Calculated properties

gallium arsenide (GaAs), silicon-oxygen pair (SiAs–OAs), charge -1, spin 1/2, about C1 symmetry, nucleus: Si with 4 Ga at 2.37 to 2.42 Å, part of the defect, 4.53 Å from the atom with the most spin / PBEsol on HSE06 geometries (remark: this charge is never the stable one) / atomic spin population (Voronoi partitioning) 0.011 electrons
Sb_2/ML-MoTe₂ (ML = monolayer), most favorable lying-down configuration / r2SCAN+rVV10 / shortest Sb-Sb bond length in the cluster 2.49 Å / nearest-neighbour distance to surface Te 3.73 Å / cluster charge by Bader (QTAIM) partitioning 0.00 e / net Hirshfeld spin moment of the cluster 0.0 μ_B / cluster–support adhesion energy, E_adh (gas-phase cluster fixed in the adsorbed geometry as reference, positive for binding) 0.39 eV
the reaction Ir(MeCp)(cod)* → Ir(cyclo[CCH2CH2CHCHCH2CH2CH])(MeCp)* + H* on Ir(211) precovered with 5.5 H per nm², 1.82 nm² cell, cod: 1,5-cyclooctadiene / rev-vdW-DF2 (remark: the barrier may be far too high, as the path may not begin at the reactant's lowest pose) / transition-state C–H bond length for the bond being broken 1.40 Å / abs(ν_imag) at the TS, rigid slab 737 cm⁻¹ / net charge on the adsorbate at the saddle point (Bader partitioning) -0.15 e / E_ZPE(TS) − E_ZPE(IS) -0.19 eV
α-cristobalite SiO2(101) with 4.9 single silanols per nm², band of the Si-O stretch of OH bonded to Si (mixed with the bend of OH bonded to Si; motion of the slab's own bonds; the lower in wavenumber of 2 such; one mode per cell) at the reacting site before the step O-MoOCl3* + H → O-MoOCl2* + HCl (earlier: MoOCl4 binds at O-H and loses Cl as HCl), 1.6 nm² cell / r2SCAN+rVV10 (remark: such values missed their lab check in r2SCAN+rVV10; less sure, as it couples to atoms that were held) / harm. freq. 880 cm⁻¹
monoclinic (P21/c) HfO2 with Al on 3.12% of the cation sites and V on 3.12% of the cation sites, stress-free, one quasi-random Hf30AlVO64 cell / r²SCAN (remark: not checked against measurements) / energy referenced to the polar Pca21 structure -61.8 meV per formula unit
the reaction Ni(CO)4* → Ni(CO)3* + CO* on Ni/Si-terminated NiSi(111) precovered with 7.8 Ni per nm², 1.16 nm² cell / optB88-vdW//rev-vdW-DF2 (remark: the same calculation in rev-vdW-DF2 missed its lab check on clean surfaces' barriers; the saddle is mainly another motion than the bond's breaking) / apparent activation energy relative to the gas-phase reactant -2.54 eV
H/diamond(110), reaction Cl(g) + H* → HCl(g) (abstraction by a radical) at a surface C atom, 1.07 nm² slab cell / r2SCAN+rVV10 / difference in zero-point energy between the separated products and the separated reactants (products minus reactants) -0.17 eV
low-density amorphous InGaZnO₄ (4.75 g/cm³), O atom (neighbours Ga at 1.83 Å (which has 4 O), Zn at 1.96 Å (4 O), In at 2.18 Å (3 O); 3.1 Å from the defect) at an O vacancy holding one H (charge 0; as H on metal; the missing O was bonded to 2 In and 1 Zn; nearest metals In at 2.1 Å, Zn at 2.5 Å, In at 2.5 Å, Zn at 2.6 Å and Zn at 3.7 Å) / HSE06 on r2SCAN geometries (remark: not checked against measurements; a learned potential made the glass; this form is never the stable one in HSE06) / ¹⁷O isotropic hfcc -81.0 MHz / smallest-magnitude principal value of the ¹⁷O hyperfine tensor -68.0 MHz / principal ¹⁷O HFCC (middle in magnitude) -69.0 MHz / principal ¹⁷O HFCC (largest in magnitude) -106 MHz
amorphous Ga-Zn mixed oxide with a molar Ga-to-Zn ratio of 1:5, O atom (bonded to 4 Zn; 3.58 Å from the defect) at interstitial H (charge -1; as a hydroxyl; nearest metals Zn at 2.4 Å, Zn at 2.5 Å, Zn at 2.5 Å, Zn at 2.8 Å and Zn at 3.1 Å) / LAK on r2SCAN geometries (remark: such values missed their lab check; a learned potential made the glass; it may ionize in a larger cell; metals trap two of the electrons, and in HSE06 such forms are almost never as stable as charge +1) / oxygen-17 quadrupolar coupling C_Q 2.10 MHz
α-alumina [R3̄c], niobium substitutional on aluminum (NbAl), μ_tot(q = +1) = 1 μB, μ_tot(q = 0) = 2 μB / HISS / configuration coordinate displacement ΔQ for the +1/0 transition 1.16 amu^½ Å / maximum displacement of any atom between the q = +1 and q = 0 geometries 0.11 Å
IrF₆ adsorbed on silicon-terminated IrSi(011) (lattice axes b < a < c) with a precoverage of 10.2 H per nm², simulation cell of 1.57 nm² in the surface plane / rev-vdW-DF2 (remark: this method missed its lab check on clean surfaces; it may split as it lands) / change in adsorbate binding energy from the clean surface (positive = weakened, negative = strengthened) 0.34 eV
unpassivated clean GaP(110) surface, neutral Se atom on P's site, 1.25 nm² slab cell / r2SCAN+rVV10 / Bader charge of the Se atom in the top atomic layer -0.76 e / second-layer Se Bader charge -0.81 e / q(Se) from Bader partitioning, layer 3 -0.83 e / net Bader charge of the selenium atom in the fourth atomic layer -0.82 e / net Bader charge on the Se atom in the sixth atomic layer -0.82 e
rutile tin dioxide, platinum substitutional on tin (PtSn), charge +1, spin 1/2, about D2h symmetry, nucleus: Pt with 6 O at 1.94 to 2.00 Å, part of the defect and with the most spin / PBEsol on HSE06 geometries (remark: transition-metal guests' couplings missed their lab check; the orbital term is left out, and may be large) / anisotropic ¹⁹⁵Pt hyperfine coupling constant b (A∥ = a + 2b) -178 MHz
diamond (carbon), substitutional scandium impurity (ScC), charge 0, spin 1/2, about Cs symmetry, nucleus: C with 4 C at 1.52 to 1.55 Å, 2.23 Å from the atom with the most spin, mean of 2 alike / DD-PBE0 on HSE06 geometries / ¹³C isotropic hyperfine parameter a_iso 28.7 MHz / dipolar part of the ¹³C hyperfine interaction, (A∥ − A_iso)/2 3.72 MHz / atomic spin population (Voronoi partitioning) 0.030 electrons
ferroelectric orthorhombic hafnium oxide, hydrogen-titanium pair (Hᵢ–Ti_Hf), charge -3, spin 1, about C1 symmetry, nucleus: Hf with 7 O at 2.05 to 2.22 Å, 3.46 Å from the atom with the most spin / DD-PBE0 on HSE06 geometries (remark: the electron may be partly the host's own) / atomic spin population (Voronoi partitioning) 0.006 electrons
loss of one Cl atom from adsorbed SiClI₂ to the surface, forming SiI₂* and Cl*, on Si-terminated Mo₅Si₃(110) / harmonic transition-state theory on RPBE//rev-vdW-DF2 / log10 kf(200 °C) in s⁻¹ 12.1 / log10 kf(300 °C) in s⁻¹ 12.2 / log10 kf(400 °C) in s⁻¹ 12.2 / 300 °C reverse rate constant per site at unit coverages, log10(k/s⁻¹) 2.9
gas-phase dissociative electron attachment e⁻ + Pd(NH2)(hfac) → Pd(hfac) + NH2⁻, hfac: hexafluoroacetylacetonato / B2GP-PLYP-D3(BJ)//ωB97X-D3(BJ) (remark: not checked against measurements) / thermodynamic energy threshold E_thr at 0 K 1.44 eV
reaction Rh(EtCp)(chd)(g) + 7 NH3(g) → Rh(s) + C6H6(g) + 7 HCN(g) + 25/2 H2(g), chd: 1,3-cyclohexadiene / optB88-vdW//rev-vdW-DF2 (remark: this method missed its lab check, putting depositions too far uphill) / electronic energy of reaction 14.24 eV / reaction free energy ΔG(T = 200 °C, pi = 1 bar for each gas) 3.31 eV / reaction free energy ΔG(T = 300 °C, pi = 1 bar for each gas) 1.64 eV / reaction free energy ΔG(T = 400 °C, pi = 1 bar for each gas) -0.07 eV
Co diffusion along the Σ13 (31-40)[0001] symmetric tilt grain boundary in hcp Ru / GGA-PBEsol (remark: the same calculation in r2SCAN missed its lab check) / Arrhenius activation energy for diffusion along [0001], including any point-defect formation term 2.96 eV / Arrhenius activation energy for diffusion along [57̄20], including any point-defect formation term 3.37 eV / activation energy in the easiest direction minus the bulk value -2.23 eV / effective boundary activation energy with segregation, Qgb + E_seg, minus the bulk activation energy (lowest-Q direction) -2.73 eV
reaction AlH3(N(CH3)3)* → AlH2(N(CH3)3)* + H* on Al-terminated θ-CuAl2(001) precovered with 1.1 iPr-amd per nm², 1.83 nm² cell, iPr-amd: N,N'-diisopropylacetamidinate / harmonic transition-state theory on optB88-vdW//rev-vdW-DF2 (remark: the same calculation in rev-vdW-DF2 missed its lab check on clean surfaces' barriers; the saddle is mainly another motion than the bond's breaking; may be too fast, as any rise to the separated fragments isn't counted) / log10 kf(200 °C) in s⁻¹ 7.2 / log10 kf(300 °C) in s⁻¹ 8.4 / log10 kf(400 °C) in s⁻¹ 9.1 / log10 γ (reaction probability per gas-phase collision with the surface, no blocking by the layer, 300 °C) 0.0
amorphous In-Zn mixed oxide with a molar In-to-Zn ratio of 1:2, Zn atom (bonded to 4 O; to 5 O without the defect; 3.97 Å from the defect) at interstitial H (charge -1; as H on metal; nearest metals In at 1.8 Å, Zn at 1.9 Å, Zn at 2.1 Å, In at 2.9 Å and In at 2.9 Å) / LAK on r2SCAN geometries (remark: such values missed their lab check; a learned potential made the glass; usually not the lowest form at this charge) / ⁶⁷Zn quadrupole coupling C_Q (eQV_zz/h) -22.1 MHz
adsorbed Ta monomer on the clean (0001) surface of beta-Si₃N₄ / GGA-PBEsol (remark: the same calculation in r2SCAN+rVV10 missed its lab check on barriers; the surface is metastable, as it has a lower form) / hopping diffusion barrier E_hop along the lowest-barrier direction 3.627 eV
Si2CN4 [Aea2], Fe on Si's site, with the pure elements as reservoirs / HSE (remark: a hybrid suits this metal reservoir poorly; not checked against measurements) / formation energy with the Fermi level at midgap 2.99 eV / most stable charge state with the Fermi level at midgap -1 e / defect formation energy at the valence band maximum (q = +1) 4.93 eV / defect formation energy at the valence band maximum (q = 0) 5.00 eV / defect formation energy at the valence band maximum (q = -1) 5.88 eV / defect formation energy at the valence band maximum (q = -2) 9.71 eV
In-Ga-Zn oxide (amorphous, 2:1:1 metal atomic ratio), O atom (bonded to 2 Ga and 1 Zn; 3.43 Å from the defect) at interstitial H (charge +1; as a hydroxyl; nearest metals Ga at 2.4 Å, Ga at 2.6 Å, Ga at 2.8 Å, In at 3.1 Å and Zn at 3.1 Å) / HSE06 on r2SCAN geometries (remark: such values missed their lab check; a learned potential made the glass) / oxygen-17 quadrupolar coupling C_Q -4.78 MHz
otherwise H-saturated Si(110) surface, band of the Ge-Si stretch of SiH3 bonded to Ge (one mode per cell) at the reacting site before the step SiH3* → SiH* + H2(g) (at two bonded surface atoms (Ge-SiH3 and Ge-H)), lateral cell size 1.3 nm² / r2SCAN+rVV10 / harm. freq. 342 cm⁻¹ / harmonic freq. (deuterated, H → D) 330 cm⁻¹
In-Ga-Zn oxide (amorphous, 1:2:1 metal atomic ratio), O atom (bonded to 2 In and 2 Ga; 3.36 Å from the defect) at an O vacancy with one H 3.9 Å away (charge -1; as H on metal; the missing O was bonded to 1 In and 2 Ga; the metals nearest to the vacant site are In at 1.4 Å, Ga at 1.7 Å, Zn at 2.2 Å, Ga at 2.8 Å and Zn at 3.6 Å) / r²SCAN (remark: not checked against measurements; a learned potential made the glass; metals trap two of the electrons, and in HSE06 such forms are almost never as stable as charge +1; without the cell's charged background, about 0.2 eV higher per unit of positive charge; with the core hole its sign may differ) / initial-state O 1s core-level shift (CLS) from the mean O binding energy in the defect-free film 0.16 eV / initial-state O 1s core-level binding energy shift relative to the same atom in the defect-free structure 0.00 eV
[Co(CH₂N₅)(H₂O)₅]2+ = [Co(CH₂N₅)(OH)(H₂O)₄]+ + H+ (aqueous), ligand, in any protonation state: 5-aminotetrazolate / ωB97M-V/C-PCM//B3LYP-D4 with no outer waters and a literature proton hydration energy (remark: the same calculation in ωB97M-V/SMD missed its lab check; a ligand is largely a radical, so the oxidation state is only formal; a structure keeps a stray imaginary mode) / pK_a at 25 °C 5.4
aluminum nitride (AlN), cadmium substitutional on aluminum (CdAl), charge +1, spin 1, about C1 symmetry, nucleus: Cd with 4 N at 2.08 to 2.23 Å, part of the defect, 2.2 Å from the atom with the most spin / HSE (remark: the isotropic part lacks core polarization) / isotropic hyperfine parameter a(¹¹¹Cd) 523 MHz / axial hyperfine parameter b of ¹¹¹Cd (defined by A∥ = a + 2b) 26.0 MHz
layered hexagonal (held flat) ZnO with Na on 4.17% of the cation sites and compensating vacancies on 2.08% of the O sites, stress-free, one quasi-random Zn46Na2O47 cell / r2SCAN+rVV10 / average Bader charge of Zn 1.30 e / average Bader charge of Na 0.85 e / average Bader charge of O -1.31 e
galena (PbS) [Fm-3m], La on Pb's site / DD-RSH-CAM / distance between La and its nearest neighbor S in the +1 charge state 2.89 Å / off-centre displacement of the La atom at charge +1 0.01 Å
pristine monoclinic ZrO₂(1̄11) slab after adding 5.3 HCl per nm² as adsorbate, reaction HCl(g) → HCl(surface, split or whole), lateral cell area of 1.33 nm² / RPBE//r2SCAN+rVV10 (remark: not checked against measurements; a rebuilt layer, which a real surface needn't reach) / mean ΔE_rxn from 3.0 nm⁻² up to this coverage -0.59 eV
cubic tantalum (Ta) [Im3̄m], randomly placed Sb atoms on Ta sites, defect-to-lattice-site ratio 12.0:100 / GGA-PBEsol / shortest Sb–Sb distance 2.97 Å / minimum interatomic distance r_min for Sb-Ta pairs 2.74 Å / shortest Ta–Ta distance 2.69 Å